PBEsol predicts that tetragonal TaRh2Zn (I4/mmm, tetragonal) has a bulk modulus K of 242 GPa.

PET-MAD-S 1.6 (machine-learned potential) predicts that monoclinic PdAu4In (C2/m, monoclinic) has a bulk modulus K of 116 GPa.